Within DFT-r2SCAN, an O atom (bonded to 3 In and 1 Ga; 2.88 Å from the defect) at interstitial H (charge -1; as a hydroxyl; nearest metals Ga at 2.5 Å, In at 2.6 Å, In at 2.9 Å, Ga at 2.9 Å and In at 3.0 Å) in low-density amorphous InGaZnO<sub>4</sub> (5.24 g/cm³) (remark: not checked against measurements; a learned potential made the glass; metals trap two of the electrons, and in HSE06 such forms are almost never as stable as charge +1; includes a lasting rearrangement of the glass; without the cell's charged background, about 0.2 eV higher per unit of positive charge; with the core hole its sign may differ) is found to have an initial-state O 1s binding-energy shift (relative to its element's mean in the defect-free film) of 0.43 eV and an initial-state O 1s binding-energy shift (relative to the same atom without the defect) of 0.31 eV.
B on Si's site next to Mg on Si's site in α-quartz SiO2 [P3221] (charge -2, spin 1/2, about C1 symmetry, nucleus: O with 1 B at 1.46 Å and 1 Si at 1.59 Å, 2.31 Å from the atom with the most spin) was studied in DFT-HSE06, where its net p spin on the atom (in its PAW sphere) equals 0.047 electrons.
H/NiSi(010) (coverage 7.1 atoms nm⁻², clean starting surface, Pnma cell with b shortest) (1.13 nm² supercell) was studied in r2SCAN+rVV10 (remark: a rebuilt layer, which a real surface needn't reach; the starting surface has a lower form), where its mean Bader charge before the modification (surface Si bonded to 1 H of the added atoms) equals 0.29 e, its mean Bader charge after the modification (surface Si bonded to 1 H of the added atoms) equals 1.05 e, its mean length of the intact back bonds to Ni, Si before the modification (surface Si bonded to 1 H of the added atoms) equals 2.365 Å and its mean length of the intact back bonds to Ni, Si after the modification (surface Si bonded to 1 H of the added atoms) equals 2.344 Å.
the gas-phase ion-pair formation e⁻ + HfCp2(OH) → HfCp(OH)⁺ + Cp⁻ + e⁻ was studied in ωB97M-V//ωB97X-D3(BJ) (remark: not checked against measurements), where its thermochemical threshold energy at 0 K equals 8.65 eV.
Within ωB97X-D3(BJ), gaseous IrCp(PMe3) (name: (cyclopentadienyl)(trimethylphosphine)iridium) is found to have a Hirshfeld charge on the Ir atom of -0.11 e, a Hirshfeld charge on the cyclopentadienyl ligand of -0.09 e, a Hirshfeld charge on the trimethylphosphine ligand of 0.19 e, a Hirshfeld spin population on the Ir atom of 1.50, a Hirshfeld spin population on the cyclopentadienyl ligand of 0.35 and a Hirshfeld spin population on the trimethylphosphine ligand of 0.15.
Within PBE0-D3(BJ), the gas-phase reaction Te(OtBu)2 → Te(OH)(OtBu) + Me2C=CH2 (remark: not checked against measurements) is found to have an activation enthalpy at 298 K (one step) of 208.0 kJ/mol and an activation entropy at 298 K and 1 bar (one step) of 21 J/(mol K).
Within DFT-r2SCAN, P at the (11-23)[1-100] symmetric tilt grain boundary in hcp Ru (substituting on the most open Ru site, one solute atom per 0.83 nm²) (remark: this method missed its lab check) is found to have a segregation energy from a substitutional site in bulk Ru (negative if bound) of -0.97 eV.
Within LAK on r2SCAN geometries, an O atom (bonded to 3 In; 3.89 Å from the defect) at interstitial H (charge -1; as a hydroxyl; nearest metals In at 2.6 Å, In at 2.7 Å, In at 2.7 Å, In at 2.8 Å and In at 2.9 Å) in amorphous In2O3 (remark: such values missed their lab check; a learned potential made the glass; it may ionize in a larger cell; metals trap two of the electrons, and in HSE06 such forms are almost never as stable as charge +1) is found to have a quadrupole coupling C_Q of ¹⁷O of 5.14 MHz.